Calculations on Rh8Al5Ga3 (space group P1) with DFT (r2SCAN) yield a D_calc of 8.761 g cm⁻³, an avg. NN distance r_NN of 2.509 Å, a unit-cell parameter a of 6.781 Å, a length of lattice vector b of 6.787 Å, a lattice parameter c of 6.791 Å and an average bond length from Al to its 13 closest atoms of 2.754 Å.